Crystal	Symmetry	Case	Functional	Result	experiment
SrSi2-type BaSi2	-	Pb substituting for Si (PbSi), site fraction 1/32	MS-PBEl	calculated max. energy gap near EF 0.270 eV; calculated HOMO-LUMO energy gap ΔEHL 0.270 eV	undoped BaSi2 (phase not stated): band gap 1.3 eV (approximate value)
Sc5Pd4Zn	P4/mmm	(110) facet, 6.9 Å thick film	DFT (PBEsol)	surface energy per unit area 1.37 J m-2	-